DFT results

Compound	Symmetry	Case	Method	Energy of formation [eV]
AgInMg14	P4/mmm, #123	neutral Mg vacancy defect (site 5 of 5), pure-element reservoirs, 32-atom supercell	r²SCAN	0.9